Simulation summary

| Crystal | Symmetry | Case | Method | Remark | Result |
|---|---|---|---|---|---|
| Na3OCl | Pm-3m | +2% biaxial strain in the (111) plane, other dimensions held | GW (G₀W₀@PBEsol) | - | theoretical smallest direct gap 3.933 eV |
| Pb2Hg2SeTe3 | Cm | +2.4% uniaxial strain along [010] | DFT (PBE) | - | lattice constant a 16.01 Å; lattice constant b 4.695 Å; lattice constant c 7.864 Å; density 7.279 g/cm³; mean distance to the nearest neighbour 2.846 Å; shortest distance from Hg to its first shell of neighbours 2.713 Å |
| rhombohedral Li₂NbAsO₆ | R-3 | - | SevenNet-l3i5 (machine-learned potential) | - | volume 10.0 Å³ per atom |
| orthorhombic VNi₃Si₈ (vanadium nickel silicide) | Cmmm | - | DFT (PBEsol) | - | volume 13.5 Å³ per atom |
| SnSi5Ge6 | C2 | +2% biaxial strain in the (010) plane | DFT (PBEsol) | - | volume 22.8 Å³ per atom |
| NaCl-type HoAs | - | +3% biaxial strain parallel to (110), zero out-of-plane strain | revTPSS | not the ground state | mean Fermi velocity 1.290 10⁵ m/s; largest spin moment on one atom 3.726 μB |
| rhombohedral ordered Mg₀.₄Zn₀.₆S₀.₈Se₀.₂ | R3m | - | PET-OMAD-S (machine-learned potential) | - | bulk modulus 64 GPa |
| CuPt-ordered In₀.₅Ga₀.₅Sb | - | -1.5% biaxial strain parallel to (0001) | r2SCAN meta-GGA | without LO-TO splitting | top optical phonon 210 cm⁻¹ |